DFT results

Compound & Symmetry & Case & Theory & Computed E_gap [eV] \\
\hline
LaInTe2 & R3m & +2% uniaxial strain along [11-20] & HSE06 & 1.01 \\